Computed values

compound  space group  system  functional  result
paracelsian-type SrGa$_{2}$Si$_{2}$O$_{8}$  -  at 600 K  r2SCAN  phonon frequency below which 50% of the heat is carried for a grain size of 100 nm 49 cm^-1; phonon frequency below which 90% of the heat is carried for a grain size of 100 nm 165 cm^-1
ZnPtTeO$_{6}$  P$\bar{3}$1c, trigonal  p-type carriers  HSE06+SOC  thermoelectric power at 300 K and a carrier density of 1e+18 cm⁻³ 785 μV/K; thermoelectric power at 300 K and a carrier density of 1e+19 cm⁻³ 587 μV/K; thermoelectric power at 300 K and a carrier density of 1e+20 cm⁻³ 388 μV/K; thermoelectric power at 300 K and a carrier density of 1e+21 cm⁻³ 190 μV/K
Ag$_{2}$NiGeS$_{4}$  P1, triclinic  at 300 K  r2SCAN  phonon frequency below which 50% of the heat is carried for a grain size of 100 nm 33 cm^-1; phonon frequency below which 90% of the heat is carried for a grain size of 100 nm 120 cm^-1
ordered Ga$_{0.5}$Al$_{0.5}$P  I$\bar{4}$2d, tetragonal  -  r2SCAN+SOC  intrinsic conductivity per unit relaxation time (σ/τ) at T = 900 K 0.00010 ×10¹⁸ per Ω m s